r²SCAN+rVV10 on rescaled rev-vdW-DF2 geometries predicts that Nb in place of one Rh atom in the top plane of the Rh(111) surface (remark: the same calculation in rev-vdW-DF2 missed its lab check on pure metals; the slab may have a lower magnetic state) has a Nb_Rh defect formation energy with chemical potentials from solid Nb and solid Rh of -1.80 eV and a solute segregation energy (zero at the corresponding site 4.3 Å deep, negative where this site is more stable) of 0.19 eV. LAK ΔSCF on r²SCAN geometries predicts that a Ga atom (with a share of the trapped electrons; neighbours O at 1.88, 1.89 and 1.95 Å; nearest metal Ga at 2.41 Å; 2.83 Å from the defect) at interstitial H (charge -1; as a hydroxyl; nearest metals Ga at 2.4 Å, Ga at 2.6 Å, Ga at 2.8 Å, Ga at 2.8 Å and Ga at 2.9 Å) in a-Ga$_{2}$O$_{3}$ (remark: not checked against measurements; a learned potential made the glass; metals trap two of the electrons; without the cell's charged background, about 0.2 eV higher per unit of positive charge) has a Ga 2p chemical shift in binding energy, referenced to the average of all Ga sites in the defect-free film of -0.32 eV. DFT (r2SCAN) gives the F_O defect in a-In-Ga-Zn-O with a cation ratio of In:Ga:Zn = 2:1:3 (fluoride-type F with two In nearest neighbors (2.08, 2.20 Å), defect in the +1 state) (remark: a learned potential made the glass) an ω$_{max}$ of the defect (harmonic, host fixed) of 450 cm^-1 and a Bader charge q$_{Bader}$ of that F of -0.79 e. DFT (r2SCAN) gives an In atom (bonded to 5 O; 3.64 Å from the defect) at an O vacancy (charge 0; the missing O was bonded to 1 In and 3 Zn; nearest metals Zn at 1.7 Å, Zn at 1.7 Å, Zn at 1.7 Å, In at 2.5 Å and In at 3.4 Å) in a-InZnO (In:Zn = 1:5) (remark: not checked against measurements; a learned potential made the glass; with the core hole its sign may differ) an initial-state ΔBE(In 1s) vs. the In mean in the defect-free film of 0.03 eV and an In 1s BE shift (initial state only, same atom, defective minus pristine) of 0.05 eV. r²SCAN ΔSCF on r²SCAN+rVV10 geometries gives a C atom (in C12H33HfN4; bonded to 2 H, N and C; one of 4 alike) of reacted Hf(NEtMe)4 (turned into C12H33HfN4 (with H from the slab, on Hf and O)) on hydroxylated monoclinic HfO2(-111), with 2.3 terminal OH, 2.3 bridging OH and 2.3 H2O per nm² (coverage 0.76 per nm²) (remark: not checked against measurements; other products may be lower) a C 1s chemical shift referenced to the carbon atom bonded to 2 H, N and C in the free tetrakis(ethylmethylamido)hafnium molecule of -0.34 eV, an initial-state contribution to the C 1s core-level shift relative to C bonded to 2 H, N and C in gaseous Hf(NEtMe)4 of 0.47 eV and a final-state part of the C 1s CLS vs. C bonded to 2 H, N and C in gas-phase TEMAH of -0.81 eV. HSE06 on r²SCAN geometries predicts that an O atom (bonded to 1 In and 3 Zn; 3.84 Å from the defect) at interstitial H (charge -1; as a hydroxyl; nearest metals Zn at 2.4 Å, In at 2.5 Å, Zn at 2.6 Å, In at 2.7 Å and Zn at 2.7 Å) in a-InZnO (In:Zn = 1:2) (remark: such values missed their lab check; a learned potential made the glass; it may ionize in a larger cell; metals trap two of the electrons, and in HSE06 such forms are almost never as stable as charge +1) has a ¹⁷O C_Q of -1.53 MHz. rev-vdW-DF2 predicts that SiH-covered Si/Ti-terminated Ti$_{5}$Si$_{3}$(0001) (supercell area of 1.44 nm²) (remark: not checked against measurements) has an E$_{f}$ per adsorbate at 2.8 nm⁻² (average, referenced to SiH$_{4}$(g) and H$_{2}$(g)) of -0.79 eV, an E$_{f}$ per adsorbate at 6.9 nm⁻² (average, referenced to SiH$_{4}$(g) and H$_{2}$(g)) of -0.78 eV, an E$_{f}$ per adsorbate at 8.3 nm⁻² (average, referenced to SiH$_{4}$(g) and H$_{2}$(g)) of -0.66 eV, an E$_{f}$ per adsorbate at 11.1 nm⁻² (average, referenced to SiH$_{4}$(g) and H$_{2}$(g)) of -0.51 eV, an E$_{f}$ per adsorbate at 12.5 nm⁻² (average, referenced to SiH$_{4}$(g) and H$_{2}$(g)) of -0.46 eV and an E$_{f}$ per adsorbate at 14.6 nm⁻² (average, referenced to SiH$_{4}$(g) and H$_{2}$(g)) of -0.40 eV. ωB97M-V//ωB97X-D3(BJ) predicts that the gas-phase protolysis Ru(dmpd)2 + HI → Ru(dmpd)I + Hdmpd (Hdmpd: 2,4-dimethyl-1,3-pentadiene, dmpd: 2,4-dimethylpentadienyl) (remark: this method missed its lab check on activation energies) has a H(TS) − ΣH(isolated starting reactants) at 298 K for step 1 of 2 on the singlet path of 7.8 kJ/mol. LAK on r²SCAN geometries gives an O atom (bonded to 2 Ga and 1 Zn at 1.83 to 2.05 Å) in a-GaZnO (Ga:Zn = 1:2) (quenched sample no. 5, free of defects) (remark: such values missed their lab check; a learned potential made the glass) a ¹⁷O C_Q of 4.30 MHz. hybrid DFT (HSE06) predicts that La on Hf's site next to Si on Hf's site in HfZrO4 [Pc] (polar orthorhombic phase, Hf and Zr in alternate (001) planes, charge 0, spin 1/2, about C1 symmetry, nucleus: O with 1 Si at 1.69 Å, 1 Zr at 2.26 Å and 1 La at 2.61 Å, 2.09 Å from the atom with the most spin) (remark: a lower, rearranged state exists) has a p-orbital spin population in the atom's PAW sphere of 0.263 electrons. r²SCAN+rVV10 gives an isolated Nb adatom at the A-type step (square microfacet) of Re(0001) (remark: this method missed its lab check on metal adatoms) an adsorption energy at the step foot, relative to the free atom (negative = bound) of -7.448 eV. hybrid DFT (HSE06) gives the Ti–P complex ($\mathrm{Ti_{Hf}}$–$\mathrm{P_{Si}}$) in HfSiO$_{4}$ [No. 141] (charge -1, spin 1, about Cs symmetry, nucleus: O with 1 Si at 1.61 Å, 1 Hf at 2.13 Å and 1 Ti at 2.22 Å, 2.22 Å from the atom with the most spin) a p-orbital spin population in the atom's PAW sphere of -0.002 electrons.